compound & symmetry & case & functional & remark & work function [eV] & measured \\
\hline
moly disilicide & - & (2 2 -1) surface, C11b structure, unreconstructed, vicinal to (110), third lowest-energy edge termination in PBEsol at midway chemical potentials, whose least coordinated atom is Mo with 5 neighbours, with 1 fewer Si atom per period than the crystal and its terraces would have & PBEsol & not checked against measurements & 3.95 & - \\
niobium trialuminide & I4/mmm & (101) surface, outer planes as cut: Al/Al/Al/Nb at depths of 0.0/0.9/1.8/2.6 Å, axes: 3.8 × 3.8 × 8.6 Å & r2SCAN+rVV10//rev-vdW-DF2 & not checked against measurements & 4.75 & - \\
trimolybdenum silicide & Pm-3n & (100) surface, outer planes as cut: Mo2Si/Mo/Mo2Si/Mo at depths of 0.0/1.2/2.4/3.7 Å & rev-vdW-DF2 & not checked against measurements & 4.85 & - \\
zirconium trialuminide & I4/mmm & (103) surface, outer planes as cut: Zr/Al/Zr/Al at depths of 0.0/0.5/0.9/1.3 Å, axes: 4.0 × 4.0 × 17.3 Å & RPBE//rev-vdW-DF2 & not checked against measurements & 3.24 & ZrAl3 (phase not stated): work function = 3.31 eV (1400 K, approximate) \\
two-monolayer pseudomorphic Au film on Ru(0001) & - & - & PBEsol & the added element's arrangement is assumed & 5.36 & - \\
Cu(100) with Zn on 1/4 of the lattice sites of the first layer & - & - & PBEsol & the added element's arrangement is assumed & 4.55 & - \\
Rh & Fm-3m & (354) surface, unreconstructed, vicinal to (111) & LDA on rescaled PBEsol geometries & not checked against measurements & 5.27 & Rh (fcc, Fm-3m): work function = 4.98 eV (298 K) \\
adsorbate-free Ta (110) facet & - & - & r2SCAN on r2SCAN+rVV10 geometries & - & 4.89 & - \\